Computed values

[HSE06] LaCrO3 (space group R-3c), temperature: 600: 4-phonon scattering normalised by total scattering for heat-transporting modes at 600 K (phonon Boltzmann equation, HSE06 hybrid DFT) = 28.8 %, phonon mean free path at which the normalized cumulative κL reaches 0.5 (BTE with HSE06, T = 600 K) = 1.1 nm